Compound	Space group	System	Functional	Volume [Å³/atom]
GaVC2	P3m1	-1% biaxial strain in the (0001) plane	PET-OMAD-S (machine-learned potential)	11.8
ordered CoGe0.25Si0.75	#146	at 3 GPa	DFT (r2SCAN)	10.7
ordered WGe0.2Si1.8	#42	(001) in-plane biaxial strain of -3%	DFT-PBE	13.2
antiperovskite CNi3Zn	-	-	DFT (r2SCAN)	10.4